Simulation summary

crystal  symmetry  system  functional  conductivity mass with 10²¹ electrons per cm³ at 600 K [mₑ]  complexity factor with 10²¹ electrons per cm³ at 600 K  peak power factor with electrons at 600 K for 10 fs along the best axis [μW/(cm K²)]  conductivity mass with 10²¹ holes per cm³ at 600 K [mₑ]  complexity factor with 10²¹ holes per cm³ at 600 K  peak power factor with holes at 600 K for 10 fs along the best axis [μW/(cm K²)]
ScOCl  Pmmn, #59  temperature: 600, doping: 21  r2SCAN  2.61  2.0  63.6  3.12  2.5  67.8